## PdS5Si2 [Amm2]
optB86b-vdW results
density: 3.07 g/cm³
energy above the convex hull of competing phases: 26 meV/atom

## F6MnRu [R-3]
r2SCAN+U results
V/N: 13.2 Å^3/atom

## F6FePd [P-1]
r2SCAN+U results
net magnetization: 0.50 μB per atom

## CdHgNa2 [F-43m]
r2SCAN results
net magnetization: 0.00 μB per atom